Relaxed structures from a DFT study of Mg on Si's site next to Sn on Si's site in SiO2 (P3221)

They can include metastable forms and reference structures, such as a clean host or a free molecule. Learned potentials proposed many of the starting structures, and made any amorphous part.

A periodic cell (MgO96Si46Sn, charge -2), relaxed in HSEsol:
144
Lattice="-12.3311 4.2716 0 -2.4662 -12.8149 0 7.3987 4.2716 10.8366" pbc="T T T"
Si -5.994 -10.55 0.032
Si -8.55 2.259 0.042
Si -8.514 -6.327 0.067
Mg -13.547 -5.928 0.102
O -11.699 -6.1 0.436
O -7.037 -6.021 0.636
O -2.254 -5.957 0.612
O -12.033 2.431 0.649
O -7.068 2.421 0.647
O -4.574 -10.289 0.699
O -9.67 -1.812 0.689
O -4.685 -1.805 0.676
O -4.628 -6.786 1.132
O -12.143 -2.552 1.123
O -7.168 -2.484 1.111
O -2.2 -2.496 1.123
O -4.586 1.765 1.146
O -9.549 1.686 1.179
O -9.379 -6.824 1.321
O -2.108 -10.961 1.575
Si -10.944 -6.541 1.721
Si -1.269 -6.542 1.744
Si -6.059 -6.529 1.806
Si -8.6 -2.252 1.801
Si -3.637 -2.273 1.809
Si -10.999 1.983 1.802
Si -6.038 1.978 1.786
Si -3.601 -10.76 1.927
O -11.51 -7.875 2.456
O -6.595 -7.886 2.478
O -1.828 -7.863 2.459
O -9.046 -3.623 2.492
O -4.127 -3.638 2.502
O -11.509 0.61 2.463
O -6.557 0.611 2.451
O -1.825 0.695 2.485
O -10.913 -5.417 2.918
O -1.091 -5.406 2.891
O -8.484 -1.099 2.918
O 1.406 -1.129 2.91
O -5.964 3.105 2.929
O -5.974 -5.406 2.961
O -3.564 -1.161 2.967
O -3.761 -9.61 3.088
Si -7.518 -8.576 3.601
Si -2.701 -8.54 3.632
Si -9.984 -4.32 3.601
Si -5.067 -4.273 3.647
Si -0.131 -4.321 3.576
Si -7.528 0.008 3.582
Si -2.649 -0.016 3.634
Si -10.011 4.306 3.551
O -1.027 -3.168 4.242
O -8.448 1.146 4.24
O -8.492 -7.502 4.283
O -10.884 -3.199 4.319
O -6.01 -3.148 4.302
O 1.386 1.099 4.306
O -3.55 -7.389 4.366
O -3.598 1.033 4.395
O -1.699 -9.198 4.719
O -9.023 -4.973 4.716
O 0.79 -4.983 4.717
O -1.632 -0.663 4.704
O -6.602 -0.639 4.717
O -9.093 3.639 4.702
O -4.115 3.583 4.734
O -4.16 -4.909 4.81
Si -8.563 -6.348 5.396
Si 1.333 -6.318 5.433
Si -6.086 -1.983 5.422
Si -1.117 -2.025 5.37
Si -8.562 2.292 5.368
Si 1.276 2.258 5.403
Si -3.654 -6.268 5.503
Si -3.662 2.228 5.467
O -7.111 -6.153 6.044
O -4.621 -1.71 6.021
O -7.118 2.597 6.001
O 0.313 -1.779 6.056
O -9.585 -1.749 6.123
O 2.707 2.522 6.094
O -2.207 -6.007 6.152
O -2.231 2.463 6.156
O 0.27 -6.788 6.549
O -2.148 -2.499 6.494
O 2.763 -2.471 6.526
O -7.148 6.044 6.539
O -4.671 -6.785 6.638
O -7.116 -2.403 6.574
O -4.711 1.808 6.607
O 0.252 1.789 6.558
Si -3.601 -2.277 7.144
Si -6.159 -6.664 7.246
Si -1.146 -6.512 7.248
Si 1.336 -2.223 7.219
Si -6.189 2.031 7.192
Si 3.758 2.058 7.219
Si -8.534 -2.163 7.302
Si -1.169 2.006 7.273
O -4.097 -3.687 7.681
O -6.8 0.669 7.734
O -4.214 4.714 7.777
O -1.661 -7.881 7.912
O -9.038 -3.577 7.885
O 0.823 -3.576 7.915
O 3.27 0.703 7.93
O -1.631 0.639 7.971
O -3.474 -1.174 8.311
O 1.403 -1.057 8.328
O 3.891 3.207 8.334
O -0.988 -5.397 8.389
O 3.759 -5.28 8.412
O -6.136 3.1 8.396
O -1.053 3.16 8.393
O -6.232 -5.688 8.488
Si 2.392 -8.52 9.025
Si 4.66 -4.072 9.04
Si 2.291 0.073 9.042
Si -5.121 4.184 9.002
Si -0.145 4.31 9.05
Si -0.07 -4.266 9.064
Sn -5.335 -4.093 9.124
Si -2.589 -0.077 9.065
O -6.579 -2.764 9.434
O 3.636 -2.85 9.452
O 1.329 1.223 9.628
O 1.468 -7.417 9.731
O -3.543 1.038 9.712
O -5.997 5.342 9.688
O -1.088 5.44 9.682
O -1.026 -3.185 9.757
O -4.178 3.533 10.129
O 5.766 3.576 10.137
O 0.876 -4.918 10.186
O -1.653 -0.71 10.208
O 0.781 3.691 10.217
O 3.134 -0.5 10.286
O -6.808 -0.028 10.31
O -4.104 -4.863 10.391
Si 3.701 -1.937 10.776
Si -3.696 2.171 10.833
Si 6.254 2.214 10.816
Si 1.27 2.29 10.832
